Simulation summary

monoclinic HfO2 (P21/c), C on O's site next to Y on Hf's site, charge +2, spin 1/2, on the O site with 3 Hf at a mean 2.08 Å, about C1 symmetry, nucleus: Hf with 6 O at 2.06 to 2.22 Å and 1 C at 2.30 Å, 2.3 Å from the atom with the most spin by HSE06 → net spin on the atom (in its Voronoi cell) 0.096 electrons, net s spin on the atom (in its PAW sphere) 0.001 electrons, net p spin on the atom (in its PAW sphere) 0.006 electrons, net d spin on the atom (in its PAW sphere) 0.081 electrons
4H-SiC (P63mc), Cl on C's site next to Ti on Si's site, 4H polytype, charge -1, spin 1, on the quasi-cubic site of C and the quasi-cubic site of Si, about Cs symmetry, nucleus: Si with 4 C at 1.81 to 1.91 Å, 3.17 Å from the atom with the most spin, mean of 2 alike by r2SCAN on HSE06 geometries → net spin on the atom (in its Voronoi cell) 0.013 electrons
ZrHfO4 (Pc, monoclinic), lanthanum-titanium pair (La_{Zr}–Ti_{Hf}), polar orthorhombic phase, Hf and Zr in alternate (001) planes, charge 0, spin 1/2, about C1 symmetry, nucleus: Hf with 7 O at 2.01 to 2.32 Å, 2.14 Å from the atom with the most spin by HSE06 (remark: a lower, rearranged state exists) → net spin on the atom (in its Voronoi cell) -0.001 electrons, net p spin on the atom (in its PAW sphere) 0.001 electrons, net d spin on the atom (in its PAW sphere) -0.002 electrons
diamond cubic Si (Fd-3m, cubic), tellurium-zinc pair (Te_{Si}–Zn_{Si}), charge +1, spin 1/2, about Cs symmetry, nucleus: Si with 4 Si at 2.36 to 2.37 Å, 2.36 Å from the atom with the most spin, mean of 2 alike by DD-PBE0 on HSE06 geometries (remark: probably depends on the cell's size) → net spin on the atom (in its Voronoi cell) 0.031 electrons
A-La2O3, hafnium-zirconium pair (Hf_{La}–Zr_{La}), charge +1, spin 1/2, about Cs symmetry, nucleus: Zr with 5 O at 2.05 to 2.16 Å, part of the defect and with the most spin by PBEsol on HSE06 geometries (remark: this charge is never the stable one) → net spin on the atom (in its Voronoi cell) 0.161 electrons